First-principles data

Task: estimate the TASK result for an N dangling bond (back-bonded to two Si) near the SiO2/Si3N4 interface (6.6 Å into the a-Si3N4 from interface 2) (remark: one site in one model; the glass itself may hold the carrier; the same calculation in HSE06 missed its lab check).
Answer: +1/0 CTL referenced to the VBM of amorphous Si3N4 0.24 eV and 0/-1 CTL referenced to the VBM of amorphous Si3N4 0.94 eV